DFT results

We ran r2SCAN on MgAl2GeN4 (I-42m, no. 121) and found that its shear modulus is 109 GPa, its Young's modulus is 275 GPa, its Poisson ratio is 0.26, its density is 3.89 g/cm³, its hydrostatic bulk modulus is 189 GPa and its universal anisotropy index is 1.4.
When AgIn intermetallic (Pmmn, no. 59) is calculated with r2SCAN, the width of hyperbolic range is 0.00 eV and the mean interband ε2 from 800 to 2500 nm is 66.
We ran r²SCAN+U on the sodium barium uranium fluoride Na2BaUF8 (P1, no. 1) and found that its mean Bader charge (Na) is 0.91 e, its mean Bader charge (Ba) is 1.73 e, its mean Bader charge (U) is 2.91 e and its mean Bader charge (F) is -0.81 e.
We ran r2SCAN on PbCd3(CO3)4 (R32, no. 155) and found that its distance to the next valence band is 0.33 eV.